First-principles data

Compound, Symmetry, Method, Remark, Result, measured
triclinic MoLa3O6, "P-1, no. 2", DFT (r2SCAN), -, highest magnetic moment on any atom 1.30 μB; Js 0.20 T, -
monoclinic IrAsS3, "P2/m, no. 10", r2SCAN+rVV10, -, enthalpy of formation -0.36 eV/atom, -
orthorhombic Ga3RhP2, "Cmc21, no. 36", r2SCAN+rVV10, -, volumetric mass density 6.31 g/cc; formation energy with respect to competing phases 268 meV/atom; cohesive energy Ec 3.99 eV/atom; total density of states (TDOS) at EF 0.09 per eV per atom, -
orthorhombic Ni3TcMo2Si3, "Pnma, no. 62", DFT (r2SCAN), -, volumetric mass density 8.19 g/cc; formation energy with respect to competing phases 45 meV/atom; cohesive energy Ec 5.52 eV/atom; total density of states (TDOS) at EF 0.55 per eV per atom, -
rhombohedral NbTaGe2As6, "R-3m, no. 166", r2SCAN+rVV10, -, volume 22.0 Å3/atom, -
GeSeS3, Cmcm, r2SCAN+rVV10, -, enthalpy of formation -0.16 eV/atom, -
monoclinic TiPb2O5, "Pc, no. 7", r2SCAN+rVV10, -, enthalpy of formation -1.98 eV/atom, -
orthorhombic NiYBaO4, "Pnma, no. 62", r2SCAN+U, -, "highest magnetic moment on any atom 1.00 μB; Js 0.00 T; lowest energy among non-FM spin configurations, referenced to FM -1 meV per magnetic atom", -
cubic CrN (chromium(III) nitride), "F-43m, no. 216", DFT (r2SCAN), -, "highest magnetic moment on any atom 1.80 μB; Js 1.17 T; unsigned degree of spin polarisation at EF 3 %; lowest energy among non-FM spin configurations, referenced to FM 50 meV per magnetic atom", "CrN (NaCl type): ordered moment = 2.4 μB (for Cr, low temperature, neutron diffraction)"
monoclinic MnSrGeO5, "C2/m, no. 12", r2SCAN+U, -, net magnetization 0.00 μB per atom, -
orthorhombic SnGaAgO2, "Pca21, no. 29", r2SCAN+rVV10, -, volume 14.6 Å3/atom, -
hexagonal RaNaP (11-21) surface, "P-62m, no. 189", DFT (r2SCAN), may be polar, surface energy 0.56 J/m², -